Calculated properties

With r2SCAN, we obtain for a pair made of a titanium substitutional on gallium and a lithium substitutional on gallium in monoclinic Ga₂O₃ (ground-state configuration in each charge state) (remark: not checked against measurements) a transition level above valence band (+1/0) of 0.27 eV, a pressure coefficient of the transition level's height above the valence band (+1/0) of -10 meV/GPa and a pressure coefficient of the transition level's depth below the conduction band (+1/0) of 55 meV/GPa.
With HISS, we obtain for B on Al's site next to a vacancy of N in wurtzite AlN [P63mc] (net spin 0 μB at charge +3 and 1 μB at charge +2) (remark: this method missed its lab check) a transition level above valence band (+3/+2) of 1.85 eV and a transition level below conduction band (+3/+2) of 4.76 eV.
Calculations on manganese at an interstitial site in GaAl₇N₈ [Cm] (ordered alloy) with G0W0 from r2SCAN + r2SCAN relaxation energies (remark: a lower state may be missing; less sure for a partly filled d or f shell; the host's gap may be too narrow; not converged with the cell's size; not checked against measurements) yield a transition level above valence band (+2/+1) of 2.81 eV.
Calculations on a pair made of oxygen at an interstitial site and a silicon-on-carbon antisite defect in 4H-SiC (h configuration on the C sublattice, M(q = -1) = 1 μ_B, M(q = -2) = 0 μ_B) with HISS (remark: one charge is never the lowest (negative U); this method missed its lab check) yield a transition level above valence band (-1/-2) of 2.62 eV and a transition level below conduction band (-1/-2) of 1.06 eV.
With r2SCAN, we obtain for a pair made of a missing phosphorus atom and a magnesium substitutional on gallium in zinc-blende GaP [F4̄3m] (ground-state configuration in each charge state) (remark: not checked against measurements) a transition level above valence band (-1/-2) of 1.35 eV, a pressure coefficient of the transition level's height above the valence band (-1/-2) of -17 meV/GPa and a pressure coefficient of the transition level's depth below the conduction band (-1/-2) of -2 meV/GPa.
With r2SCAN+rVV10 with HSE06 band edges, we obtain for a rhodium substitutional on aluminum in zinc-blende AlSb (remark: spin-orbit coupling matters here, and is left out; less sure for a partly filled d or f shell; a charge may not be stable) a transition level above valence band (+2/+1) of 0.10 eV and a transition level below conduction band (+2/+1) of 1.65 eV.
Calculations on a silicon substitutional on oxygen in MgZnO₂ [Pmc2₁] (ordered alloy, substitution at a 2a site surrounded by 2 magnesium and 2 zinc atoms, on average 1.98 Å away) with G0W0 from r2SCAN + r2SCAN relaxation energies (remark: an unsure finite-size correction; a charge may not be stable; the host's gap may be too narrow; a doubtful quasiparticle; not converged with the cell's size; not checked against measurements) yield a transition level above valence band (+3/+2) of 3.19 eV.
With HSE06, we obtain for a hydrogen substitutional on arsenic in Al₈SbAs₇ [F4̄3m] (ordered-alloy host, Wyckoff position 24g, coordinated by 4 Al atoms (mean bond length 2.47 Å)) a transition level above valence band (+2/0) of 0.62 eV and a transition level below conduction band (+2/0) of 1.05 eV.
With DD-RSH-CAM, we obtain for platinum at an interstitial site in quartz (SiO₂) [P3₂21] (remark: a lower state may be missing; spin-orbit coupling matters here, and is left out; less sure for a partly filled d or f shell; the carriers may be the host's own; a charge may not be stable; the host's gap may be too wide; this method missed its lab check) a transition level above valence band (+3/+2) of 1.19 eV.
With HSE06, we obtain for a tantalum substitutional on scandium in cubic Sc₂O₃ (substitutional on Wyckoff letter d (multiplicity 24), surrounded by 6 oxygen atoms averaging 2.12 Å away) (remark: spin-orbit coupling matters here, and is left out; less sure for a partly filled d or f shell; the host's gap may be too narrow) a transition level above valence band (0/-1) of 5.10 eV and a transition level below conduction band (0/-1) of 0.61 eV.
With r2SCAN, we obtain for a pair made of hydrogen at an interstitial site and an indium substitutional on gallium in wurtzite GaN (ground-state configuration in each charge state) (remark: not checked against measurements) a transition level above valence band (+1/-1) of 2.22 eV, a pressure coefficient of the transition level's height above the valence band (+1/-1) of 1 meV/GPa and a pressure coefficient of the transition level's depth below the conduction band (+1/-1) of 35 meV/GPa.
Calculations on amorphous Ta₃N₅ with one added Ni atom (cell average, taking the minimum-energy configuration from each cell) with PBEsol on r2SCAN geometries (remark: not checked against measurements; a learned potential made the glass; charge or spin leaves the guest in some cells; an electronic state is unsure) yield a transition level above valence band (+1/0) of 0.81 eV.
Calculations on a technetium substitutional on aluminum in α-Al₂O₃ (μ_tot(q = -1) = 1 μB, μ_tot(q = -2) = 0 μB) with HSE06 yield a transition level above valence band (-1/-2) of 6.84 eV and a transition level below conduction band (-1/-2) of 1.27 eV.
With G0W0 from r2SCAN + r2SCAN+rVV10 relaxation energies, we obtain for an iridium substitutional on molybdenum in 2H-MoSe₂ (remark: spin-orbit coupling matters here, and is left out; less sure for a partly filled d or f shell; a lower state may be missing; not converged with the cell's size; not checked against measurements) a transition level above valence band (+1/0) of 0.54 eV and a transition level above valence band (0/-1) of 1.10 eV.
Calculations on Os substituting for Pt in free-standing monolayer 1T-PtS₂ with r2SCAN+rVV10 + spin-orbit coupling (remark: such values missed their lab check) yield a transition level above valence band (-1/-2) of 2.72 eV, a transition level below conduction band (-1/-2) of -0.71 eV and a transition level relative to the vacuum level (-1/-2) of -3.88 eV.
Calculations on phosphorus at an interstitial site in Zn₄SeS₃ [P4̄3m] (ordered alloy) with G0W0 from r2SCAN + r2SCAN relaxation energies (remark: a lower state may be missing; a charge may not be stable; the host's gap may be too narrow; not converged with the cell's size; not checked against measurements) yield a transition level above valence band (+2/+1) of 0.61 eV.
With HSE06, we obtain for a scandium substitutional on zinc in MgZnSe₂ [P4̄m2] (ordered alloy) (remark: less sure for a partly filled d or f shell; the host's gap may be too narrow; this method missed its lab check) a transition level above valence band (+1/0) of 2.78 eV and a transition level below conduction band (+1/0) of 0.16 eV.
With HSE06, we obtain for a pair made of nickel at an interstitial site and substitutional sulfur in diamond cubic Si (ground-state configuration in each charge state) a transition level above valence band (+1/0) of 0.51 eV, a pressure coefficient of the transition level's height above the valence band (+1/0) of -24 meV/GPa and a pressure coefficient of the transition level's depth below the conduction band (+1/0) of 6 meV/GPa.
Calculations on Ti on Ga's site in zinc-blende GaSb [F-43m] (in its lowest form at each charge) with r2SCAN (remark: not checked against measurements) yield a transition level above valence band (0/-1) of 0.40 eV, a pressure coefficient of the transition level's height above the valence band (0/-1) of 2 meV/GPa and a pressure coefficient of the transition level's depth below the conduction band (0/-1) of 139 meV/GPa.
Calculations on an iron substitutional on aluminum in rhombohedral LaAlO₃ with DD-RSH-CAM (remark: less sure for a partly filled d or f shell; r2SCAN misplaces the host's 4f levels; the host's gap may be too wide; this method missed its lab check) yield a transition level above valence band (+3/0) of 0.69 eV, a transition level below conduction band (+3/0) of 5.73 eV, a transition level above valence band (0/-1) of 4.81 eV and a transition level below conduction band (0/-1) of 1.61 eV.
With G0W0 from r2SCAN + r2SCAN relaxation energies, we obtain for an oxygen substitutional on phosphorus in InAlP₂ [P4̄m2] (remark: not converged with the cell's size; not checked against measurements) a transition level above valence band (+1/-1) of 1.13 eV.
Calculations on Be on Ge's site in α-quartz GeO2 [P3121] with HSE06 (remark: the host's gap may be too narrow) yield a transition level above valence band (-1/-2) of 3.18 eV and a transition level below conduction band (-1/-2) of 2.40 eV.
With DD-PBE0 on r2SCAN geometries, we obtain for an excess Rh atom dissolved in P-doped SiO2 glass with P:Si of 1:8 (cell average, taking the minimum-energy configuration from each cell) (remark: not checked against measurements; the glass is a bond-switching model) a transition level above valence band (+3/+2) of 0.97 eV, a transition level above valence band (+2/+1) of 3.23 eV, a transition level above valence band (+1/0) of 6.35 eV and a transition level above valence band (0/-1) of 6.89 eV.
Calculations on a germanium substitutional on phosphorus in Ga₃AlP₄ [P4̄3m] (ordered alloy) with HSE06 (remark: not checked against measurements) yield a transition level above valence band (+1/0) of 0.16 eV, a transition level below conduction band (+1/0) of 2.12 eV, a transition level above valence band (0/-1) of 0.48 eV and a transition level below conduction band (0/-1) of 1.81 eV.